DFT results

## amorphous boron silicon sodium oxide (Si/(B+Si+Na) = 0.34, Na/(B+Si+Na) = 0.22)
r2SCAN+rVV10 results
remark: a learned potential made the glass
harmonic heat capacity (100 K): 0.356 J/(g K)
harmonic heat capacity (150 K): 0.514 J/(g K)
harmonic heat capacity (200 K): 0.645 J/(g K)
harmonic heat capacity (250 K): 0.755 J/(g K)
harmonic heat capacity (300 K): 0.849 J/(g K)
harmonic heat capacity (400 K): 0.997 J/(g K)

## amorphous SiBON (38.4 at.% Si, 4.3 at.% B, 5.7 at.% O and 51.6 at.% N)
r2SCAN+rVV10 results
remark: a learned potential made the glass
harmonic heat capacity (500 K): 0.976 J/(g K)
harmonic heat capacity (600 K): 1.05 J/(g K)

## amorphous As-S-In (38 at.% S and 18 at.% In, balance As)
r2SCAN+rVV10 results
remark: a learned potential made the glass
harmonic heat capacity (100 K): 0.231 J/(g K)
harmonic heat capacity (150 K): 0.291 J/(g K)
harmonic heat capacity (200 K): 0.323 J/(g K)
harmonic heat capacity (250 K): 0.341 J/(g K)
harmonic heat capacity (300 K): 0.352 J/(g K)
harmonic heat capacity (400 K): 0.363 J/(g K)

## amorphous Sn50Zn34Al16 oxide
r2SCAN+rVV10 results
remark: a learned potential made the glass
harmonic heat capacity (500 K): 0.514 J/(g K)
harmonic heat capacity (600 K): 0.532 J/(g K)

## amorphous Ga39Sn34Zn27 oxide
r2SCAN+rVV10 results
remark: a learned potential made the glass
harmonic heat capacity (100 K): 0.186 J/(g K)
harmonic heat capacity (150 K): 0.276 J/(g K)
harmonic heat capacity (200 K): 0.346 J/(g K)
harmonic heat capacity (250 K): 0.399 J/(g K)
harmonic heat capacity (300 K): 0.438 J/(g K)
harmonic heat capacity (400 K): 0.487 J/(g K)

## amorphous HfAlON (31.9 at.% Hf, 3.5 at.% Al, 55.5 at.% O and 9 at.% N)
r2SCAN+rVV10 results
remark: a learned potential made the glass
harmonic heat capacity (500 K): 0.325 J/(g K)
harmonic heat capacity (600 K): 0.337 J/(g K)

## amorphous lanthanum hafnium oxide (Hf/(La+Hf) = 0.4)
r2SCAN+rVV10 results
remark: a learned potential made the glass
harmonic heat capacity (500 K): 0.341 J/(g K)
harmonic heat capacity (600 K): 0.350 J/(g K)

## amorphous Si0.761B0.239:H (12 at.% H, mass density 2.285 g cm⁻³)
r2SCAN+rVV10 results
remark: a learned potential made the glass
harmonic heat capacity (500 K): 0.986 J/(g K)
harmonic heat capacity (600 K): 1.03 J/(g K)

## amorphous Te-Se-Ge (34 at.% Se and 26 at.% Ge, balance Te)
r2SCAN+rVV10 results
remark: a learned potential made the glass
harmonic heat capacity (100 K): 0.189 J/(g K)
harmonic heat capacity (150 K): 0.220 J/(g K)
harmonic heat capacity (200 K): 0.234 J/(g K)
harmonic heat capacity (250 K): 0.242 J/(g K)
harmonic heat capacity (300 K): 0.247 J/(g K)
harmonic heat capacity (400 K): 0.251 J/(g K)

## amorphous zirconium tantalum hafnium oxide (Ta/(Zr+Ta+Hf) = 0.29, Hf/(Zr+Ta+Hf) = 0.06)
r2SCAN+rVV10 results
remark: a learned potential made the glass
harmonic heat capacity (500 K): 0.445 J/(g K)
harmonic heat capacity (600 K): 0.460 J/(g K)

## amorphous tantalum zirconium lanthanum oxide (Zr/(Ta+Zr+La) = 0.35, La/(Ta+Zr+La) = 0.22)
r2SCAN+rVV10 results
remark: a learned potential made the glass
harmonic heat capacity (500 K): 0.398 J/(g K)
harmonic heat capacity (600 K): 0.411 J/(g K)

## amorphous SiMgON (38.8 at.% Si, 2.5 at.% Mg, 15.8 at.% O and 42.9 at.% N)
r2SCAN+rVV10 results
remark: a learned potential made the glass
harmonic heat capacity (100 K): 0.182 J/(g K)
harmonic heat capacity (150 K): 0.335 J/(g K)
harmonic heat capacity (200 K): 0.476 J/(g K)
harmonic heat capacity (250 K): 0.599 J/(g K)
harmonic heat capacity (300 K): 0.703 J/(g K)
harmonic heat capacity (400 K): 0.860 J/(g K)

## amorphous Te-As-Si (15 at.% As and 10 at.% Si, balance Te)
r2SCAN+rVV10 results
remark: a learned potential made the glass
harmonic heat capacity (100 K): 0.175 J/(g K)
harmonic heat capacity (150 K): 0.197 J/(g K)
harmonic heat capacity (200 K): 0.208 J/(g K)
harmonic heat capacity (250 K): 0.214 J/(g K)
harmonic heat capacity (300 K): 0.218 J/(g K)
harmonic heat capacity (400 K): 0.222 J/(g K)

## amorphous hafnium lanthanum oxide (La/(Hf+La) = 0.37)
r2SCAN+rVV10 results
remark: a learned potential made the glass
harmonic heat capacity (100 K): 0.133 J/(g K)
harmonic heat capacity (150 K): 0.191 J/(g K)
harmonic heat capacity (200 K): 0.235 J/(g K)
harmonic heat capacity (250 K): 0.266 J/(g K)
harmonic heat capacity (300 K): 0.288 J/(g K)
harmonic heat capacity (400 K): 0.316 J/(g K)

## amorphous ZrBaON (22.7 at.% Zr, 20.2 at.% Ba, 40 at.% O and 17.1 at.% N)
r2SCAN+rVV10 results
remark: a learned potential made the glass
harmonic heat capacity (100 K): 0.182 J/(g K)
harmonic heat capacity (150 K): 0.250 J/(g K)
harmonic heat capacity (200 K): 0.298 J/(g K)
harmonic heat capacity (250 K): 0.332 J/(g K)
harmonic heat capacity (300 K): 0.356 J/(g K)
harmonic heat capacity (400 K): 0.385 J/(g K)

## amorphous Si89Ca11 oxynitride with 27% N
r2SCAN+rVV10 results
remark: a learned potential made the glass
harmonic heat capacity (500 K): 0.948 J/(g K)
harmonic heat capacity (600 K): 1.01 J/(g K)

## amorphous S-As-Ge (19 at.% As and 9 at.% Ge, balance S)
r2SCAN+rVV10 results
remark: a learned potential made the glass
harmonic heat capacity (500 K): 0.543 J/(g K)
harmonic heat capacity (600 K): 0.551 J/(g K)

## amorphous zirconium tantalum oxide (Zr0.89Ta0.11O2.055)
r2SCAN+rVV10 results
remark: a learned potential made the glass
harmonic heat capacity (500 K): 0.507 J/(g K)
harmonic heat capacity (600 K): 0.524 J/(g K)

## amorphous zirconium barium oxide (Ba/(Zr+Ba) = 0.4)
r2SCAN+rVV10 results
remark: a learned potential made the glass
harmonic heat capacity (100 K): 0.185 J/(g K)
harmonic heat capacity (150 K): 0.263 J/(g K)
harmonic heat capacity (200 K): 0.319 J/(g K)
harmonic heat capacity (250 K): 0.358 J/(g K)
harmonic heat capacity (300 K): 0.386 J/(g K)
harmonic heat capacity (400 K): 0.421 J/(g K)

## amorphous tantalum titanium niobium oxide (Ta0.77Ti0.16Nb0.07O2.42)
r2SCAN+rVV10 results
remark: a learned potential made the glass
harmonic heat capacity (500 K): 0.390 J/(g K)
harmonic heat capacity (600 K): 0.405 J/(g K)

## amorphous Co50Ta50
r²SCAN results
remark: a learned potential made the glass
harmonic heat capacity (500 K): 0.204 J/(g K)
harmonic heat capacity (600 K): 0.205 J/(g K)

## amorphous Al55Hf45 oxynitride with 42% N
r2SCAN+rVV10 results
remark: a learned potential made the glass
harmonic heat capacity (500 K): 0.444 J/(g K)
harmonic heat capacity (600 K): 0.464 J/(g K)

## amorphous Fe74P16Ti10
r²SCAN results
remark: a learned potential made the glass
harmonic heat capacity (500 K): 0.471 J/(g K)
harmonic heat capacity (600 K): 0.476 J/(g K)

## amorphous aluminum tellurium oxide (Te/(Al+Te) = 0.25)
r2SCAN+rVV10 results
remark: a learned potential made the glass
harmonic heat capacity (500 K): 0.714 J/(g K)
harmonic heat capacity (600 K): 0.747 J/(g K)